Computed values

## TiWAl in I4mm
HSE06 hybrid DFT results
cell volume per atom: 15.7 A^3/atom